Simulation summary

r2SCAN+rVV10 predicts that the reaction O(surface) + H2S(g) → S(surface) + H2O(g) on initially bare surface of amorphous InGaZnO4 with sulfur replacing 6.0 oxygen atoms per square nanometer (in-plane supercell area: 1.16 nm2) (remark: not checked against measurements; a rebuilt layer, which a real surface needn't reach; one patch of a glass that a learned potential made) has an avg. reaction energy, zero to current coverage of -1.05 eV and a mean ΔE_rxn from 3.4 nm⁻² up to this coverage of -0.84 eV.